DFT results

CdZnSeS in P3m1, (11-20) face by r²SCAN+rVV10 -> ionization potential 6.14 eV
CdI in I4/mmm, (001) face by r²SCAN+rVV10 -> ionization potential 5.75 eV
GeI2 in Pmmn, (001) surface by r²SCAN+D4 -> ionization potential 5.99 eV
melilite-type Ca2MgSi2O7, (101) face by r2SCAN -> ionization potential 5.89 eV
GeS3Cl in R32, (0001) surface by r²SCAN+D4 -> ionization potential 6.29 eV
BaCaSi in Pnma, (101) face by r²SCAN+rVV10 -> ionization potential 2.42 eV
braggite PdPt3S4, (121) face by r²SCAN+rVV10 -> ionization potential 5.61 eV
LaYTe3 in Pnma, (101) face by r²SCAN+rVV10 -> ionization potential 5.56 eV
SrCu2O2 in I4_1/amd, (001) face by r²SCAN+rVV10 -> ionization potential 3.45 eV
CsLaBe4N4 in P4/nbm, (001) face by r²SCAN+rVV10 -> ionization potential 1.26 eV
ZrSnSe3 in Pnma, (001) surface by r²SCAN+rVV10 -> ionization potential 5.40 eV
HfGeS4 in C2/m, (001) surface by r²SCAN+rVV10 -> ionization potential 6.95 eV
rock-salt PbTe, (100) face by r²SCAN+rVV10 -> ionization potential 4.74 eV [measured: PbTe (Fm-3m): ionisation energy = 5 eV (photoemission threshold)]
BeNH in P4/nmm, (001) surface by r²SCAN+rVV10 -> ionization potential 4.22 eV
CaSn2Cl6 in R-3m, (0001) surface by r²SCAN+rVV10 -> ionization potential 6.89 eV
Ca2RuH6 in Fm-3m, (111) face by r²SCAN+rVV10 -> ionization potential 4.10 eV
delafossite CuGaO2, (01-12) face by r²SCAN+rVV10 -> ionization potential 4.94 eV
KSi3P3 in P2/m, (001) surface by r²SCAN+rVV10 -> ionization potential 4.22 eV
Ra2RuH6 in P-3m1, (0001) face by r²SCAN+rVV10 -> ionization potential 2.03 eV
TlSc2InS4 in P-6m2, (0001) surface by r²SCAN+rVV10 -> ionization potential 5.10 eV
In2O3 in P-3m1, (0001) face by r²SCAN+rVV10 -> ionization potential 7.75 eV [measured: In2O3 (Ia-3): ionisation energy = 8.15 eV]
YTeBr in Cmcm, (010) face by r²SCAN+D4 -> ionization potential 5.78 eV
CaO2 in C2/c, (10-1) surface by r²SCAN+rVV10 -> ionization potential 5.31 eV
CaPb2O5 in C2/c, (100) face by r²SCAN+rVV10 -> ionization potential 6.42 eV
KCu(OH)2 in P2_1/c, (001) face by r²SCAN+rVV10 -> ionization potential 4.08 eV
LiAlGeSe4 in I222, (001) face by r²SCAN+rVV10 -> ionization potential 6.33 eV
PaON in P4/nmm, (101) face by r2SCAN -> ionization potential 5.41 eV
hexagonal YAlO3, (10-10) face by r2SCAN -> ionization potential 5.51 eV
RbIn3Br4 in Pmmn, (001) surface by r²SCAN+rVV10 -> ionization potential 5.26 eV
RaUO4 in R-3m, (01-12) face by r²SCAN+rVV10 -> ionization potential 5.40 eV
tetragonal TaO(PO4), (001) face by r²SCAN+rVV10 -> ionization potential 9.26 eV
Na2PtC2 in P-3m1, (10-10) face by r²SCAN+rVV10 -> ionization potential 2.96 eV